DFT results

LAK on r²SCAN geometries predicts that a Zn atom (neighbours O at 1.94, 1.97, 2.01 and 2.08 Å; nearest metal Zn at 2.86 Å; 4.21 Å from the defect) at interstitial H (charge 0; as H on metal; nearest metals Zn at 1.7 Å, Zn at 1.8 Å, Zn at 3.0 Å, Zn at 3.2 Å and Zn at 3.3 Å) in amorphous Ga-Zn oxide (Ga:Zn = 1:5) (remark: a learned potential made the glass; the isotropic part lacks core polarization; this form is never the stable one in HSE06) has a Fermi contact term a_iso for ⁶⁷Zn of -9.5 MHz, a smallest-magnitude principal component of the zinc-67 hyperfine interaction of -7.8 MHz, an intermediate-magnitude ⁶⁷Zn A-tensor principal component of -9.6 MHz and a largest-magnitude ⁶⁷Zn A-tensor principal component of -10.9 MHz.

r²SCAN gives a Zn atom (neighbours O at 1.86, 1.96 and 1.98 Å; nearest metal Zn at 2.87 Å; 2.13 Å from the defect) at an O vacancy (charge +1; the missing O was bonded to 1 In, 1 Ga and 1 Zn; nearest metals In at 1.8 Å, Zn at 2.1 Å, Ga at 2.8 Å, In at 3.0 Å and Ga at 3.3 Å) in amorphous InGaZnO4 with a low mass density of 5.24 g cm⁻³ (remark: not checked against measurements; a learned potential made the glass; the isotropic part lacks core polarization; this form is never the stable one in HSE06) a Fermi contact term a_iso for ⁶⁷Zn of 7.0 MHz, a smallest-magnitude principal component of the zinc-67 hyperfine interaction of 4.5 MHz, an intermediate-magnitude ⁶⁷Zn A-tensor principal component of 6.2 MHz and a largest-magnitude ⁶⁷Zn A-tensor principal component of 10.2 MHz.

LAK on r²SCAN geometries gives a Zn atom (neighbours O at 1.89, 1.90, 1.95 and 2.34 Å; nearest metal Zn at 3.05 Å; 4.89 Å from the defect) at an O vacancy (charge +1; the missing O was bonded to 2 Ga and 2 Zn; nearest metals Zn at 1.9 Å, Ga at 2.0 Å, Ga at 2.5 Å, Zn at 2.6 Å and Zn at 3.1 Å) in amorphous gallium zinc oxide with an atomic Ga:Zn ratio of 1:1 (remark: not checked against measurements; a learned potential made the glass; the isotropic part lacks core polarization; this form is never the stable one in HSE06) a Fermi contact term a_iso for ⁶⁷Zn of 12.3 MHz, a smallest-magnitude principal component of the zinc-67 hyperfine interaction of 11.5 MHz, an intermediate-magnitude ⁶⁷Zn A-tensor principal component of 11.8 MHz and a largest-magnitude ⁶⁷Zn A-tensor principal component of 13.5 MHz.